HSE06 hybrid DFT predicts that MgMnS2 (space group R3m) has a calculated minimum direct energy gap of 3.66 eV.